{"compound": "(001)-oriented CrSi surface", "space_group": "P213, cubic", "system": "6.8 Å thick", "method": "GGA-PBEsol", "remark": "doubtful", "E_surf [J/m2]": 2.5}